{"compound": "ML WS₂ atop polar ML α-In₂Se₃", "system": "√7×√7 on 2×2 cells, rotated by 19°, the polar layer strained to fit, the polar layer's dipole towards WS2, which lies on its fourfold side", "method": "rev-vdW-DF2", "remark": "not checked against measurements", "electrostatic potential step ΔV (upper minus lower vacuum) [V]": 1.096}